FrMnSb [P4/nmm], Si substituting for Sb, 1 in 8 | GAM (remark: doubtful: it includes the strain energy of another functional's geometry) | energy of substitution 1.60 eV
La3MnGaSe7 [P63], Te substituting for Se (site 2 of 3), 1 in 28 | DFT-PBEsol (remark: not the ground state) | energy of substitution 0.80 eV
rhombohedral Al$_{3}$NiPt$_{2}$ [R3m], indium substitutional on aluminum (site 1 of 3), sublattice concentration 1/12 | DFT (r2SCAN) | energy of substitution 1.15 eV
monoclinic NiNbTe$_{5}$ [P2$_{1}$/m], cobalt substitutional on nickel, sublattice concentration 1/4 | DFT-PBEsol (remark: doubtful: it includes the strain energy of another functional's geometry) | energy of substitution 0.60 eV
NiAs-type ScTe, molybdenum substitutional on scandium, sublattice concentration 1/24 | MACE-MPA-0 (machine-learned potential) | energy of substitution 3.35 eV
tetragonal NbHf$_{2}$CN$_{2}$ [I4mm], titanium substitutional on hafnium (next to 4 C and 2 N), sublattice concentration 1/10 | TM (remark: doubtful: it includes the strain energy of another functional's geometry) | energy of substitution 0.14 eV
monoclinic BiLuO$_{4}$ [C2/c], nitrogen substitutional on oxygen (3-fold site), sublattice concentration 1/16 | BEEF-vdW (remark: doubtful: it includes the strain energy of another functional's geometry) | energy of substitution 4.67 eV
monoclinic Al$_{3}$In$_{2}$As$_{2}$Sb$_{3}$ [Cm], tin substitutional on arsenic (next to 1 Al and 3 In), sublattice concentration 1/6 | optB88-vdW (remark: doubtful: it includes the strain energy of another functional's geometry) | energy of substitution 1.32 eV
tetragonal SnPtRhSc [I-4m2], silver substitutional on rhodium, sublattice concentration 1/8 | DFT (r2SCAN) | energy of substitution 1.49 eV
Sr3NiIrO6 [R-3c], Al substituting for Ni, 1 in 4 | r2SCAN+rVV10 | energy of substitution -4.61 eV
Hf2CN [Pmm2], S substituting for N (site 3 of 4), 1 in 8 | DFT (LDA) (remark: doubtful: it includes the strain energy of another functional's geometry) | energy of substitution 2.80 eV
chalcopyrite InAgTe$_{2}$, scandium substitutional on silver, sublattice concentration 1/8 | PET-OMAD-S+D3(BJ) (machine-learned potential) | energy of substitution -1.00 eV